Simulation summary

* amorphous SiO2 film surface with an areal OH density of 4.1/nm², bis(cyclopentadienyl)dihydridomolybdenum adsorbed on a full inhibitor layer of (dimethylamino)trimethylsilane (bound by SiMe3(NMe2) + H* → SiC3H9* + C2H7N; 2.8 per nm²), less one molecule per cell,, 1.45 nm² supercell, gas pressure 10 Pa: transition-state theory on HSE06-D3(BJ)//r²SCAN+rVV10 (remark: not checked against measurements; one patch of a glass that a learned potential made; the slab has a lower form; with estimated vibrations) log10 of the equilibrium fractional coverage of the molecular (non-dissociated) precursor state at 250 °C, ignoring its reactions -6.2